DFT results

crystal, symmetry, system, experiment, functional, remark, result
(0 1 0)-oriented MnCrAs2 surface, #26, 6.1 Å thick film, -, LDA, -, calculated bandgap 0.00 eV
Zr2GeSiO8, #82, -, -, PBE0, -, calculated largest energy gap near the Fermi level 6.691 eV; calculated HOMO-LUMO gap 6.691 eV
GaPb2Sn2, P2/c, "(100) surface, 6.1 Å film", -, GGA-PBEsol, -, surface energy 0.40 J/m²
(1 1 0)-oriented TaHfC2 surface, #123, 6.8 Å thick film, -, GGA-PBEsol, -, workfunction 3.37 eV
(11-20)-oriented Zn2HgCdS4 surface, #156, 3.9 Å thick film, -, GGA-PBE, -, electron affinity (EA) 3.51 eV
RuBr3, P63/mcm, under +1.2% of biaxial strain in the (0001) plane, -, r2SCAN+rVV10, doubtful, "near-Fermi-level density of states (DOS, window half-width ≈ 0.4 eV) 0.560 states/eV per atom"
MgZnCl4, P2/m, -, -, PBE+D3(BJ), -, average layer-to-layer distance 5.819 Å
CaI2, #58, "neutral interstitial hydrogen, cell size N_atoms = 24", -, r2SCAN+rVV10, -, total spin moment per cell 1 μB; largest on-site spin moment 0.492 μB
InS, #194, "two-dimensional (2D) nanosheet, number of layers: 4", -, PBE0@PBE, -, ionization potential 6.67 eV
HgZnS2, P63mc, "neutral Cu interstitial, 32-atom cell, from the pure elements", -, GGA-PBEsol, -, E_f 1.51 eV
(1 1 0)-oriented SnS2 surface, #122, 7.6 Å thick film, SnS2 (P-3m1): electron affinity = 4.24 eV, GGA-PBE, -, electron affinity (EA) 4.73 eV
SnMgAs2, #160, "indium incorporated on the magnesium sublattice, substituted fraction x = 1/7", -, LAK, doubtful: it includes the strain energy of another functional's geometry, energy of substitution 0.40 eV